{"formula": "EtSH adsorbed on Ge(110), with one H on each top Ge atom", "case": "coverage 0.74 per nm², intact", "xc": "r2SCAN+rVV10", "d_min(H_ads···Ge_surf), nonbonded [Å]": 3.01}
{"formula": "GaAs", "case": "Ga vacancy neighboring B on the Ga site (V_Ga–B_Ga), charge -2, spin 1/2, about Cs symmetry, nucleus: As with 4 Ga at 2.45 to 2.48 Å, 3.97 Å from the atom with the most spin, mean of 2 alike", "xc": "DD-PBE0 on HSE06 geometries", "remark": "the isotropic part lacks core polarization", "⁷⁵As isotropic hyperfine coupling constant a_iso [MHz]": 18.7, "b(⁷⁵As) (anisotropic hf term, A∥ = a + 2b) [MHz]": 17.0}
{"formula": "dissociation of adsorbed SiBr3CH3 into adsorbed SiBr2CH3 and adsorbed Br on the Si-terminated (021) surface of ZrSi2 (c < a < b setting)", "xc": "r2SCAN+rVV10//rev-vdW-DF2", "remark": "the same calculation in rev-vdW-DF2 missed its lab check; the saddle is mainly another motion than the bond's breaking", "reaction barrier measured from the adsorbed reactant [eV]": 0.21, "ETS relative to the gas-phase reactant [eV]": -0.30}
{"formula": "GaN", "case": "S on the N site neighboring F on the N site (S_N–F_N), charge +1, atom: F with 3 Ga at 1.92 to 2.41 Å, part of the defect", "xc": "r2SCAN", "ground-state q_Bader(F) [e]": -0.84}
{"formula": "a-In–Ga–Zn–O with cation ratio In:Ga:Zn = 1:1:4", "case": "O atom (bonded to 1 Ga and 3 Zn; 3.22 Å from the defect) at interstitial H (charge -1; as a hydroxyl; nearest metals Zn at 2.3 Å, Zn at 2.5 Å, Zn at 2.5 Å, Zn at 2.6 Å and Ga at 2.9 Å)", "xc": "LAK on r2SCAN geometries", "remark": "such values missed their lab check; a learned potential made the glass; it may ionize in a larger cell; metals trap two of the electrons, and in HSE06 such forms are almost never as stable as charge +1; includes a lasting rearrangement of the glass", "nuclear quadrupole coupling constant C_Q of ¹⁷O [MHz]": -1.69}
{"formula": "single adatom of Cr on a one-layer-thick WSe2 sheet", "xc": "rev-vdW-DF2", "remark": "the same calculation in r2SCAN+rVV10 missed its lab check on metal adatoms; a closer site of lower spin may have been missed", "ΔE_ads from the free atom (negative = exothermic) [eV]": -0.890}
{"formula": "the reaction Ir(cod)(Cp)* → Ir(cyclo[CCH2CH2CHCHCH2CH2CH])(Cp)* + H* on Ir(100)", "case": "cod: 1,5-cyclooctadiene", "xc": "harmonic transition-state theory on r2SCAN+rVV10//rev-vdW-DF2", "remark": "the same calculation in rev-vdW-DF2 missed its lab check on barriers; an adsorbate's ring lies on the surface, and has nearly left its metal", "log10 of the reverse rate constant in s⁻¹ at 300 °C, per site at unit coverages": -24.5}
{"formula": "one Sn atom adsorbed on bare β-Mo2N-type tetragonal W2N(001)", "xc": "transition-state theory on r2SCAN+rVV10 with rev-vdW-DF2's prefactor", "remark": "this method missed its lab check on barriers; the slab's magnetism may be an artefact; the surface is metastable, as it has a lower form", "surface-diffusion hop rate per path, lowest-barrier direction, 25 °C [s⁻¹]": 2.1e-10, "surface-diffusion hop rate per path, lowest-barrier direction, 100 °C [s⁻¹]": 6e-06, "surface-diffusion hop rate per path, lowest-barrier direction, 250 °C [s⁻¹]": 0.73, "surface-diffusion hop rate per path, lowest-barrier direction, 400 °C [s⁻¹]": 480}
{"formula": "a-In-Ga-O (cation ratio In:Ga = 1:1)", "case": "In atom (bonded to 5 O at 2.11 to 2.22 Å), defect-free, quenched sample 6", "xc": "r2SCAN", "remark": "such values missed their lab check, which had only other elements; a learned potential made the glass; the sign means little, as η is near 1", "¹¹⁵In NMR quadrupolar coupling parameter C_Q [MHz]": -198, "quadrupolar asymmetry parameter ηQ": 0.99}
{"formula": "ZrHfO4", "sg": "Pc", "case": "Ti on the Hf site (Ti_Hf), net spin 2 μB at charge +2 and 1 μB at charge +1", "xc": "HISS", "remark": "the same atoms are lower as another defect; such values missed their lab check", "vertical luminescence energy for conduction-band electron capture, initial defect charge +2 [eV]": 4.09}
{"formula": "metal-insulator-metal stack (amorphous Al2O3, Mo(110) electrodes, O excess of 6.2 atoms/nm²)", "case": "Mo atom (bonded to 2 O at 2.02 to 2.19 Å and 7 Mo at 2.55 to 3.16 Å; bonded to the added O; in the electrode's outer plane) at interstitial O (1.1 Å outside the electrode's outer plane) in a stack", "xc": "r2SCAN ΔSCF", "remark": "atoms' shifts narrowly missed their lab check; one small model of the interface; the stack has a lower, rebuilt form", "Mo 3d5/2 core-electron binding energy (CEBE) from the Fermi level, with one-line calibration to experiment [eV]": 228.34, "Mo 3d core-level shift relative to the mean binding energy inside the defect-free electrode [eV]": 0.27}
{"formula": "monoclinic HfO2", "case": "Li at an interstitial site neighboring C on the O site (Li_i–C_O), charge 0, spin 1/2, on the O site with 4 Hf at a mean 2.20 Å, about C1 symmetry", "xc": "HSE06", "total spin-up minus spin-down population of the C atoms [electrons]": 0.70, "total spin-up minus spin-down population of the Hf atoms [electrons]": 0.12, "total spin-up minus spin-down population of the Li atoms [electrons]": 0.00, "total spin-up minus spin-down population of the O atoms [electrons]": 0.19}
{"formula": "Si(100)-(2×1) with every dimer capped by one NH2 and one H, the NH2 groups aligned on one side of the row", "case": "surface Si atom (bonded to H and 2 Si, and to C of the adsorbate; 1.6 Å below the adsorbate-free surface's top heavy atom) beside reacted CO2 (inserted into a surface Si-Si bond), coverage 0.85 per nm²", "xc": "HSE06 ΔSCF on r2SCAN+rVV10 geometries", "remark": "other products may be lower", "EB(Si 2p3/2) (adsorbate-free surface E_vac = 0, calibrated to one experimental line) [eV]": 104.01, "silicon 2p3/2 core-electron binding energy shift (ΔCEBE) from the same level in the substrate [eV]": 0.65}
{"formula": "(Dy, H) co-doped rutile TiO2 (1 Ti-site Dy and 1 interstitial H in 16 f.u.)", "case": "lowest arrangement found, stress-free, space group P1, the ideal rutile cell's axes a ≤ b", "xc": "PBEsol", "remark": "not checked against measurements; the rutile cell can't hold a distortion that may lower it", "lattice constant a [Å]": 4.590, "unit-cell edge length b [Å]": 4.668, "unit-cell edge length c [Å]": 2.983, "V/Z [Å³]": 31.96, "maximum deviation of the cell angles from 90° [°]": 1.0}
{"formula": "thermal ALD Ti5Si3 film on a Ti5Si3(0001) substrate with mixed Si/Ti termination, dosed with Ti[N(CH3)2]4, then SiHCl3, then H2", "case": "doses: 10 Pa for 2 s then 100 Pa for 10 s then 100 Pa for 10 s, with 5 s purges", "xc": "a mean-field microkinetic model on r2SCAN+rVV10//rev-vdW-DF2 (worse than guessing on published processes)", "remark": "this model missed its lab check; the model has no sink for the precursor's carbon, so any that stays limits growth; some by-products' volatility is assumed; etching, with solid TiC favoured; that may be false, as this functional puts deposition too far uphill; the amount may depend on the film's assumed reach", "net Si growth per cycle at 400 °C [atoms/nm²]": -3.4, "net Ti growth per cycle at 400 °C [atoms/nm²]": -5.6}
{"formula": "the reaction Mo(acac)3* → Mo(acac)2* + acac* on Mo(110) precovered with 8.0 CO per nm²", "case": "1.75 nm² cell, acac: acetylacetonate", "xc": "harmonic transition-state theory on r2SCAN+rVV10//rev-vdW-DF2", "remark": "the same calculation in rev-vdW-DF2 missed its lab check on clean surfaces' barriers; a lower path may have been missed; may be too fast, as any rise to the separated fragments isn't counted", "log10 of the rate constant of the forward reaction in s⁻¹ at 200 °C": 8.8, "log10 of the rate constant of the forward reaction in s⁻¹ at 300 °C": 9.7, "log10 of the rate constant of the forward reaction in s⁻¹ at 400 °C": 10.4}
{"formula": "AlN", "case": "H at an interstitial site neighboring B on the Al site (H_i–B_Al), charge 0, spin 1/2, about Cs symmetry, nucleus: Al with 4 N at 1.87 to 1.90 Å, 4.78 Å from the atom with the most spin, mean of 2 alike", "xc": "HSE06", "remark": "this charge is never the stable one; the isotropic part lacks core polarization", "a_iso(²⁷Al) [MHz]": 14.1, "axial part b of the aluminum-27 hyperfine interaction (A∥ = A_iso + 2b) [MHz]": 0.81}
{"formula": "(001) SnF4 surface", "case": "reaction Sn* + 4 F* + NH3(g) → Sn vacancy + SnF3(NH2)(g) + HF(g) at a top Sn atom (originally bonded to 6 F), 1.65 nm² cell", "xc": "ωB97M-V//r2SCAN+rVV10", "remark": "r2SCAN+rVV10 missed its lab check on which materials etch", "overall reaction energy per removed atom [eV]": 4.56}
{"formula": "V_OH defect (one H inside an O vacancy) in a-In-Hf-Zn-O with In:Hf:Zn = 3:1:2", "case": "mean over sites", "xc": "HSE06", "remark": "a learned potential made the glass; not checked against measurements; leaves out levels buried in the valence band, so may be too shallow; some of its traps are shallow in r2SCAN, and may ionise in a larger cell", "filled Kohn-Sham defect level relative to the conduction band minimum, charge -1 [eV]": -1.22}
{"formula": "Ru(0001), with a quarter layer of O in hcp hollows (2×2)", "case": "surface Ru atom (bonded to 9 Ru, and to Cl and Si of the adsorbate; 1.2 Å below the adsorbate-free surface's top heavy atom) beside the adsorbed product of the step Si2Cl6 → SiCl3* + SiCl3* (SiCl3 = trichlorosilyl), coverage 0.99 per nm²", "xc": "RPBE ΔSCF on r2SCAN+rVV10 geometries", "remark": "its lab check passed, but had no case like this; the product may have lower forms", "EB(Ru 3d5/2) (EF = 0, calibrated to one experimental line) [eV]": 279.78, "ruthenium 3d5/2 core-electron binding energy shift (ΔCEBE) from the same level in the substrate [eV]": -0.22}
{"formula": "SiH3N(CH3)2 adsorbed on Si-terminated NbSi2(10-12) precovered with 5.2 I per nm²", "case": "1.53 nm² cell", "xc": "optB88-vdW//rev-vdW-DF2", "remark": "the same calculation in rev-vdW-DF2 missed its lab check on clean surfaces; an adsorbed state may be short-lived", "binding energy to the surface (negative if bound) [eV]": -0.79}
{"formula": "cyclo[CH2CH2CH2CH2CH2](ads) → cyclo[CH2CH2CH2CH2CH](ads) + H(ads) over Si-terminated Mo5Si3 (110)", "xc": "harmonic transition-state theory on rev-vdW-DF2", "remark": "this method missed its lab check on barriers", "log10 of the rate constant of the forward reaction in s⁻¹ at 200 °C": 2.3, "log10 of the rate constant of the forward reaction in s⁻¹ at 300 °C": 3.9, "log10 of the rate constant of the forward reaction in s⁻¹ at 400 °C": 5.0, "log10 of the reverse rate constant in s⁻¹ at 300 °C, per site at unit coverages": 2.5, "log10 of the reaction probability per gas-surface collision at 300 °C": -8.1}
{"formula": "surface reaction Al(C2H5)3Cl_ads → Al(C2H5)2Cl_ads + C2H5_ads on NiAl(100), Al termination", "xc": "r2SCAN+rVV10//rev-vdW-DF2", "remark": "the same calculation in rev-vdW-DF2 missed its lab check", "reaction barrier measured from the adsorbed reactant [eV]": 0.43}
{"formula": "hydroxylated wurtzite ZnO(0001), with 5.6 bridging OH per nm²", "case": "ordered monolayer of the silanetriol C10H7F17O3Si (O-H* + R-Si(OH)3 → O-Si(OH)2R* + H2O, R = 1H,1H,2H,2H-perfluorodecyl)", "xc": "r2SCAN+rVV10 on rev-vdW-DF2 geometries", "remark": "this kind of calculation missed its lab check; the polar slab has an unscreened field; the silanes aren't cross-linked; at one density or more, protons moved, so the layer isn't quite the equation's product; at one density or more, includes a rearrangement of the surface", "surface density that minimises the energy per adsorbed molecule (2.22, 2.77 and 3.7 compared) [molecules/nm²]": 2.77}
{"formula": "the aqueous cleavage of the Ga-O bond of Ga(OH)2(H2O)-OSi(OH)3 (a cluster model of a silicate of Ga) by acid hydrolysis with H3O⁺", "case": "3 further explicit waters, etchant at 1 mol/L, hydrolysis", "xc": "r2SCAN-D4/SMD//B3LYP-D4", "remark": "this method missed its lab check; includes the metal's uptake of water; the metal may hold too few waters; forms with a further bridge, which can be much lower, were left out", "G(reactant complex) − G(separated reactants) at 25 °C [kJ mol⁻¹]": -15.9, "relative Gibbs energy of the post-reaction complex (25 °C, separated reactants as zero) [kJ mol⁻¹]": -4.2}
{"formula": "amorphous Ga2O3", "case": "O atom (neighbours Ga at 1.85 Å (which has 4 O), Ga at 1.94 Å (5 O), Ga at 2.05 Å (5 O); 2.5 Å from the defect) at an O vacancy (charge +2; the missing O was bonded to 3 Ga; nearest metals Ga at 2.2 Å, Ga at 2.5 Å, Ga at 2.5 Å, Ga at 3.0 Å and Ga at 3.6 Å), 1 eV broadening, energy scale calibrated to ZnO's measured peak", "xc": "LAK with a full core hole on r2SCAN geometries", "remark": "not checked against measurements; a learned potential made the glass", "O K-edge σ_abs at peak 1 of 3 [Mb]": 0.99, "σ_abs at O K-edge peak 2 of 3 [Mb]": 0.70, "O K-edge NEXAFS cross section at the 3rd of 3 maxima [Mb]": 0.66}
{"formula": "clean (-111) face of ZrO2 in the monoclinic phase", "case": "surface O atom (bonded to 3 Zr, and to Si of the adsorbate; 0.4 Å below the adsorbate-free surface's top heavy atom) beside intact adsorbed SiHCl3, coverage 0.75 per nm²", "xc": "r2SCAN ΔSCF on r2SCAN+rVV10 geometries", "remark": "its lab check passed, but had no case like this; at best metastable, as a reacted form is lower", "EB(O 1s) (adsorbate-free surface E_vac = 0, calibrated to one experimental line) [eV]": 536.11, "oxygen 1s core-electron binding energy shift (ΔCEBE) from the same level in the substrate [eV]": 0.96, "O 1s BE shift from the substrate line (initial-state part only) [eV]": 0.50, "core-hole screening contribution to the O 1s BE shift relative to the substrate signal [eV]": 0.46}
{"formula": "C2H4(ads) → CH2CH(ads) + H(ads) on Al-terminated D023-ZrAl3(110)", "xc": "rev-vdW-DF2", "remark": "this method missed its lab check", "reaction barrier measured from the adsorbed reactant [eV]": 1.25, "ETS relative to the gas-phase reactant [eV]": 0.22}
{"formula": "low quartz (SiO2)", "case": "Si vacancy neighboring P on the Si site (V_Si–P_Si), net spin 0 μB at charge -1 and 1 μB at charge -2", "xc": "HISS", "remark": "a lower electronic state was found; one charge is never the lowest (negative U); one vibration describes it poorly; such barriers missed their lab check, and real ones can be far lower", "height of the crossing point above the initial-state minimum in the configuration coordinate diagram, electron capture at q = -1 [eV]": 0.21}
{"formula": "a-HfO2 on a-In3GaZn2O8", "case": "O atom (bonded to 2 In at 2.15 to 2.17 Å and 2 Hf at 2.22 to 2.33 Å; 4.5 Å from the defect's centre; 0.8 Å into the amorphous In3GaZn2O8 from the interface) at an O vacancy (charge +2; 0.1 Å into the amorphous HfO2 from the interface) in a stack", "xc": "r2SCAN ΔSCF on HSE06 geometries", "remark": "atoms' shifts narrowly missed their lab check; one small model of the interface; includes a wider rearrangement of the stack; atoms move off their sites", "O 1s core-level shift relative to the same atom in the defect-free structure [eV]": 0.22}
{"formula": "Ga–O bond cleavage in GaF2(H2O)-OGa(OH)2(H2O) (a cluster model of Ga2O3) by HF together with H3O⁺ in aqueous solution", "case": "3 further explicit waters, etchant at 1 mol/L, its parts already together, a path on which the metal first binds the new group", "xc": "PBE0-D3(BJ)/SMD//B3LYP-D4", "remark": "this method missed its lab check; includes the metal's uptake of water; the metal may hold too few waters; forms with a further bridge, which can be much lower, were left out", "G(reactant complex) − G(separated reactants) at 25 °C [kJ mol⁻¹]": -34.9, "ΔG‡(TS1) vs. separated reactants (Ga–F formation + H transfer, 25 °C) [kJ mol⁻¹]": -31.3, "Gibbs free energy of the first intermediate (bond intact, new non-water ligand on the metal) relative to the separated reactants at 25 °C [kJ mol⁻¹]": -49.0, "Gibbs free energy of the second transition state (H transfer) relative to the separated reactants at 25 °C [kJ mol⁻¹]": -16.0, "ΔG(separated reactants → Int2) at 25 °C, with the bond still intact and a new ligand other than water on the metal [kJ mol⁻¹]": -18.2, "ΔG‡ for Ga-O cleavage with H transfer via TS3 measured from the separated reactants at 25 °C [kJ mol⁻¹]": -6.1}
{"formula": "Si3N4(0001) (β phase, NH2: 6.0 nm⁻², NH: 6.0 nm⁻²)", "case": "O atom (in a molecule with no bond to the surface; bonded to C and Hf; O-C 1.43 Å, O-Hf 1.94 Å; one of 3 alike) of intact adsorbed Hf(OtBu)4, coverage 0.67 per nm²", "xc": "r2SCAN on r2SCAN+rVV10 geometries", "ground-state partial charge on O from Bader analysis [e]": -1.22, "Bader charge of O with the core hole (hole charge included) [e]": -0.71, "Bader electrons gained by the adsorbate upon core-hole creation (overestimates the charge transfer)": 0.05}